r2SCAN with HSE06 band edges run on ZrBi on ZnO(000-1) (remark: this method failed its lab check) finished: electron Schottky barrier = -0.30 eV, hole Schottky barrier = 2.80 eV
r2SCAN+rVV10 with HSE06 band edges run on NiSi₂(111) contact on Bi₂Ti₄O₁₁(201̄) (remark: this method failed a lab check: a barrier's change between two metals on one substrate) finished: electron Schottky barrier = 0.55 eV, hole Schottky barrier = 3.01 eV
r2SCAN with HSE06 band edges run on ScCu/6H-SiC(0001) (remark: this method failed its lab check) finished: electron Schottky barrier = 0.99 eV, hole Schottky barrier = 1.92 eV
r2SCAN+rVV10 with HSE06 band edges run on WC(101̄1) contact on hexagonal MoS₂(0001) (remark: this method failed a lab check: a barrier's change between two metals on one substrate) finished: electron Schottky barrier = 0.56 eV, hole Schottky barrier = 0.89 eV
r2SCAN with HSE06 band edges run on TiH₂/AlN(0001) (remark: this method failed its lab check) finished: electron Schottky barrier = 2.13 eV, hole Schottky barrier = 3.47 eV
r2SCAN+rVV10 with HSE06 band edges run on Ir₂P(100) contact on YN(100) (remark: this method failed a lab check: a barrier's change between two metals on one substrate) finished: electron Schottky barrier = 0.09 eV, hole Schottky barrier = 0.97 eV
r2SCAN with HSE06 band edges run on PtSn/Ge(111) (remark: this method failed its lab check) finished: electron Schottky barrier = 0.76 eV, hole Schottky barrier = -0.11 eV
r2SCAN+rVV10 with HSE06 band edges run on Pm-3m ThTe(110) on P-4m2 AlInP2(112) [zincblende (110)] (remark: this method failed a lab check: a barrier's change between two metals on one substrate) finished: electron Schottky barrier = 0.19 eV, hole Schottky barrier = 2.00 eV
r2SCAN with hybrid band edges run on interface between a-Sc₀.₉Ba₀.₁O₁.₄₅ and GaN (remark: a learned potential made the glass; this method failed a lab check: barrier for electrons) finished: E_c(Sc₀.₉Ba₀.₁O₁.₄₅) - E_c(GaN) = 1.789 eV
r2SCAN+rVV10 with HSE06 band edges run on monolayer PtSe₂ supported on Cu₃Au(111) (remark: this method failed a lab check: a barrier's change between two contacts, against spectra) finished: electron Schottky barrier = 0.837 eV, hole Schottky barrier = 0.904 eV
r2SCAN+rVV10 with HSE06 band edges run on hexagonal Co(101̄0) contact on BaSe(100) (remark: this method failed a lab check: a barrier's change between two metals on one substrate) finished: electron Schottky barrier = 0.51 eV, hole Schottky barrier = 2.16 eV
r2SCAN with HSE06 band edges run on NiSi on AlGaN2(0001) (remark: this method failed its lab check) finished: electron Schottky barrier = 1.71 eV, hole Schottky barrier = 2.48 eV
r2SCAN with HSE06 band edges run on Ti₅Si₃/O-terminated diamond(001) (remark: this method failed its lab check) finished: electron Schottky barrier = 3.22 eV, hole Schottky barrier = 2.07 eV
r2SCAN with HSE06 band edges run on ErAu₂/GaN(0001̄) (remark: this method failed its lab check; 4f levels left out) finished: electron Schottky barrier = 1.17 eV, hole Schottky barrier = 1.98 eV
r2SCAN+rVV10 with HSE06 band edges run on AlB2-type YSi₂(112̄0) contact on Ga₂Te₅(100) (remark: this method failed a lab check: a barrier's change between two metals on one substrate) finished: electron Schottky barrier = 1.22 eV, hole Schottky barrier = 0.27 eV
r2SCAN+rVV10 with HSE06 band edges run on Ni(100) contact on SrO(100) (remark: this method failed a lab check: a barrier's change between two metals on one substrate) finished: electron Schottky barrier = 1.69 eV, hole Schottky barrier = 3.08 eV
r2SCAN+rVV10 with HSE06 band edges run on Fe₃O₄(100) contact on tetragonal BaTiO₃(100) (remark: this method failed a lab check: a barrier's change between two metals on one substrate) finished: electron Schottky barrier = 0.15 eV, hole Schottky barrier = 3.13 eV
r2SCAN with HSE06 band edges run on ZrRuSi on 3C-SiC(001) (remark: this method failed its lab check) finished: electron Schottky barrier = 0.35 eV, hole Schottky barrier = 1.87 eV
r2SCAN with HSE06 band edges run on Au₃In/SiGe(001) (remark: this method failed its lab check) finished: electron Schottky barrier = 0.84 eV, hole Schottky barrier = 0.20 eV
r2SCAN+rVV10 with HSE06 band edges run on TaAs(001) contact on SiO₂(001) [P4₁2₁2] (remark: this method failed a lab check: a barrier's change between two metals on one substrate) finished: electron Schottky barrier = 2.94 eV, hole Schottky barrier = 4.61 eV
r2SCAN+rVV10 with HSE06 band edges run on Ni₂Si(101) contact on rhombohedral MoS₂(0001) (remark: this method failed a lab check: a barrier's change between two metals on one substrate) finished: electron Schottky barrier = 0.57 eV, hole Schottky barrier = 0.84 eV
r2SCAN+rVV10 with HSE06 band edges run on RuAl(110) on Sc2O3(110) (bixbyite structure) finished: electron Schottky barrier = 2.30 eV
r2SCAN with HSE06 band edges run on TaAl₃/4H-SiC(0001̄) (remark: this method failed its lab check) finished: electron Schottky barrier = 2.14 eV, hole Schottky barrier = 0.99 eV
r2SCAN with HSE06 band edges run on Nb₃Ir/AlSb(001) (remark: this method failed its lab check) finished: electron Schottky barrier = 1.03 eV, hole Schottky barrier = 0.55 eV
r2SCAN with HSE06 band edges run on TiFe₂/ZnO(0001) (remark: this method failed its lab check) finished: electron Schottky barrier = -0.95 eV, hole Schottky barrier = 3.45 eV
r2SCAN+rVV10 with HSE06 band edges run on interface between Rh(001) and WO₃(001) (monoclinic tungsten trioxide structure) finished: electron Schottky barrier = 0.29 eV
r2SCAN+rVV10 with HSE06 band edges run on monolayer GeSe on ZrSiTe (remark: this method failed a lab check: a barrier's change between two contacts, against spectra) finished: electron Schottky barrier = 1.552 eV, hole Schottky barrier = 0.319 eV
r2SCAN with HSE06 band edges run on TiSi on Si(111), with segregated Ga (remark: this method failed its lab check) finished: electron Schottky barrier = 0.59 eV, hole Schottky barrier = 0.53 eV
HSE06 run on O in an interstitial position at the interface of a C54-phase TiSi₂(010) film with Si(001), 1.35 × 10¹⁴ atoms per square centimeter (remark: an idealized interface; the same calculation in r2SCAN failed its lab check) finished: n-type Schottky barrier Φ_Bn = 0.37 eV, p-type Schottky barrier height = 0.78 eV
r2SCAN with HSE06 band edges run on Ti3SiC2 on 6H-SiC(0001) (remark: this method failed its lab check) finished: electron Schottky barrier = 0.93 eV, hole Schottky barrier = 1.98 eV; vs observed: Ti3SiC2 on SiC (4H): Schottky barrier for holes = 0.46 eV (Al-implanted p-type, 1e20 cm-3, annealed ohmic contact, thermionic field emission analysis, contact resistivity vs temperature)
r2SCAN run on Pt substituting for Co at the type-B CoSi₂(111)/Si(111) interface, 1.95 × 10¹⁴ atoms per square centimeter (remark: an idealized interface; this method failed its lab check) finished: n-type Schottky barrier Φ_Bn = 0.42 eV, p-type Schottky barrier height = 0.36 eV
r2SCAN+rVV10 with HSE06 band edges run on interface between Os(0001) and ZrO₂(1̄11) (baddeleyite structure) finished: electron Schottky barrier = 2.05 eV